DFT results

Task: estimate the PBE+D3(BJ) result for a nanosheet of ordered W0.5Mo0.5O2 (Cm) (number of layers: 3).
Answer: calculated energy gap 0.89 eV

Task: estimate the hybrid DFT (HSE06) result for a nanosheet of ScAgP2S6 (P-31c) (number of layers: 2).
Answer: calculated energy gap 3.06 eV

Task: estimate the DFT (PBE) result for the (010) surface of ordered Cd0.6Zn0.4Se0.8Te0.2 (Cm) (d_slab = 4.3 Å).
Answer: calculated energy gap 2.03 eV

Q: What does DFT (r2SCAN) give for IrPtSi2 (P21/m)?
A: The calculated energy gap is 0.00 eV.

Task: estimate the hybrid DFT (HSE06) result for Zr3TeS2 (R32).
Answer: calculated energy gap 0.00 eV

Task: estimate the PBE+D3 result for the (110) surface of LiZn (Pm-3m) (d_slab = 8.6 Å).
Answer: calculated energy gap 0.00 eV

Q: What does r2SCAN+rVV10 give for ScTaRu2Si2 (Pmn21)?
A: The calculated energy gap is 0.00 eV.

Q: What does DFT (PBEsol) give for the (110) surface of B1 magnesium oxide (d_slab = 6.0 Å)?
A: The calculated energy gap is 1.96 eV.
In the lab, bulk MgO (Fm-3m) shows a band gap of 7.7 eV (approximate).

Q: What does HSE06@PBE give for SrAgSeF (P4/nmm)?
A: The calculated energy gap is 1.98 eV.

Q: What does DFT (LDA) give for a (001) film of PtAs2 (about 11 Å thick, with Bi for the outermost As)?
A: The calculated energy gap is 0.00 eV.

Task: estimate the PBE+D3 result for the (100) surface of Cd2ZnS2Se (I-4m2) (d_slab = 4.1 Å).
Answer: calculated energy gap 1.96 eV

Q: What does DFT (PBE) give for InGaScAlO6 (Cm)?
A: The calculated energy gap is 2.43 eV.